Simulation summary

When jadeite (NaAlSi2O6) (C2/c) is calculated with r²SCAN+rVV10, the calculated band-gap energy is 6.36 eV. When Nb$_{2}$O$_{8}$ZnZr (#13) is calculated with hybrid DFT (HSE06), the calculated band-gap energy is 4.92 eV.